{"compound": "LiCd₂AlSe₄", "space_group": "I4̄, No. 82", "system": "under an applied pressure of 2 GPa", "method": "r²SCAN", "change in volume [%]": -3.927}